{"formula": "W2ReO8F", "sg": "C2/m", "xc": "GGA-PBEsol", "cell volume per atom [Å³ per atom]": 13.7}
{"formula": "CsFr2H3", "sg": "Cmcm", "xc": "r²SCAN", "cell volume per atom [Å³ per atom]": 31.3}
{"formula": "B8Nb3V", "sg": "P6/mmm", "xc": "r²SCAN", "cell volume per atom [Å³ per atom]": 8.9}
{"formula": "ordered Mg0.5Hg0.25Cd0.25", "sg": "Fm-3m", "xc": "r²SCAN", "cell volume per atom [Å³ per atom]": 20.5}
{"formula": "ScOsGe", "sg": "P-62m", "xc": "GGA-PBEsol", "cell volume per atom [Å³ per atom]": 15.8}
{"formula": "CoCu3Al6", "sg": "P-3m1", "xc": "r²SCAN", "cell volume per atom [Å³ per atom]": 14.2}
{"formula": "Cs2HgSnTe4", "sg": "C2/c", "xc": "r2SCAN+rVV10", "cell volume per atom [Å³ per atom]": 42.8}
{"formula": "Al5Cu4Ni", "sg": "C2/m", "xc": "r²SCAN", "cell volume per atom [Å³ per atom]": 13.4}
{"formula": "CaO2", "sg": "Immm", "xc": "r²SCAN", "cell volume per atom [Å³ per atom]": 12.7}
{"formula": "Be2Ge5N8", "sg": "P21/m", "xc": "r²SCAN", "cell volume per atom [Å³ per atom]": 10.5}
{"formula": "ordered Mg0.875Cd0.125O", "sg": "R-3m", "xc": "HSE", "cell volume per atom [Å³ per atom]": 9.7}
{"formula": "AgBe3CoCu5", "sg": "P4mm", "xc": "r²SCAN", "cell volume per atom [Å³ per atom]": 10.7}